Simulation summary

Compound; Symmetry; Case; Theory; Remark; Result
RbCs2TeF; #123; -; HSE06 hybrid DFT; -; "mass per unit volume 4.282 g/cm^3; average nearest-neighbor distance 3.115 angstrom; length of lattice vector a 5.832 angstrom; lattice parameter c 5.675 angstrom; mean Cs-site bond distance (CN = 2) 2.916 angstrom"
AgGaTe2; #122; sheared by +3.6% between the [100] and [001] axes; DFT (PBEsol); without LO-TO splitting; top zone-centre optical mode 202 cm⁻¹